DFT results

Formula  Space group  System  Functional  Remark  Result
Ti2AlN  P63/mmc  Co substituting for Al, 1 in 8  DFT-r2SCAN  -  lattice constant a 2.971 Å; lattice constant c 13.53 Å; mean distance from the doped site to its 12 nearest neighbours 2.868 Å; change in volume per atom -1.124 %
monoclinic Pt5Cu(100) slab  #12  film 5.8 angstroms in thickness  DFT-PBEsol  -  surface energy 2.14 J/m2
CaLaNiCu  Amm2  (010) surface, 5.9 Å film  vdW-DF-cx  -  work function 2.52 eV
orthorhombic TiIrSi  #62  Hf dopant on a Ti site, Hf doping level: 12.5%  DFT (LDA)  -  density of states within about 0.4 eV of the Fermi level 0.638 states/eV per atom
hexagonal Sr6PtBi2  #189  neutral Sr-on-Bi antisite, 27-site supercell  DFT-HSE06  -  density of states within about 0.4 eV of the Fermi level 0.528 states/eV per atom
monoclinic Sr3Ag8Sn  #8  neutral Ar interstitial, 36-site supercell  DFT-r2SCAN  -  largest shift of a host atom 1.537 Å
MgYPt2  Fm-3m  (110) surface, 9.4 Å film  mBEEF  -  work function 3.54 eV
orthorhombic Zr3Ir2NiZnAl2(010) slab  #38  film 18.3 angstroms in thickness  DFT-HSE06  doubtful: it includes the strain energy of another functional's geometry  surface energy 2.37 J/m2
tetragonal MgZnSn2As4  #82  -  DD-PBE0  -  theoretical widest gap near the Fermi level 0.608 eV; theoretical gap between filled and empty levels 0.608 eV
triniobium octabromide  -  Hf dopant on a Nb site in a sheet, 1 in every 9 substituted  DFT-PBEsol  doubtful  work function 4.34 eV
tetragonal Sr2Au7Zn  #115  -  DFT-PBEsol  -  density of states within about 0.4 eV of the Fermi level 0.388 states/eV per atom
Cu4SnGeTe6  Cm  -  PET-MAD-S 1.6 (machine-learned potential)  -  bulk modulus 51 GPa
monoclinic Zr3InC(100) slab  #12  film 9.7 angstroms in thickness  DFT-HSE06  -  work function 3.65 eV
FeNiSe4  C2/m  -  PBEsol+DMFT  -  largest lasting moment of a d shell in the paramagnet 1.203 μB; largest instantaneous moment of a d shell 1.978 μB
rhombohedral BaPdGe2(11-20) slab  #166  film 4.3 angstroms in thickness  DFT-r2SCAN  doubtful  density of states within about 0.2 eV of the Fermi level 0.495 states/eV per atom
orthorhombic YCo2Ir3  #65  -  MACE-MPA-0 (machine-learned potential)  -  energy of formation -0.25 eV/atom
monoclinic CaCu3AuAl8  #12  -  DFT-PBEsol  doubtful: the cell and its end members may not have kept one structure  energy of mixing from CaCu4Al8 and CaAu4Al8 in the I4/mmm structure -7.491 meV/atom
monoclinic Ba2CaSnTe4  #10  neutral Sn vacancy, 32-atom host supercell, chemical potentials taken from the elemental phases  SevenNet-0 (machine-learned potential)  -  defect formation energy 0.90 eV
PdIn  C2/m  neutral Pd-on-In antisite (next to 5 In and 6 Pd), 30-atom cell, In-rich  DFT (LDA)  doubtful: it includes the strain energy of another functional's geometry  defect formation energy 2.25 eV
orthorhombic TaNb7P8  #35  neutral Nb vacancy (site 1 of 4), 32-atom host supercell, chemical potentials taken from the elemental phases  PET-OMat-S (machine-learned potential)  -  defect formation energy 3.79 eV
hexagonal W3PN2  #190  -  SevenNet-l3i5 (machine-learned potential)  -  shear modulus (Hill average) 116.6 GPa; Young's modulus (Hill average) 314.8 GPa; highest zone-centre vibration of the computed cell 473.2 cm⁻¹; Poisson's ratio (Hill average) 0.350; longitudinal speed of sound in a polycrystal 5.907 km/s; transverse speed of sound in a polycrystal 2.835 km/s
Ba4AuPSeS  Pm  -  DFT-PBEsol  doubtful: the gap is so narrow that the bands may be inverted  hole mass (harmonic mean over directions) 0.538 m_e
monoclinic Cu2SnTe3  #8  Ag dopant on a Cu site, 1 in every 10 substituted  BEEF-vdW  -  density of states within about 0.4 eV of the Fermi level 0.214 states/eV per atom
zinc-blende gallium(III) nitride  -  vanadium dopant on a Ga site, 1 in every 16 substituted  r²SCAN+D3(BJ)  -  substitution energy 0.14 eV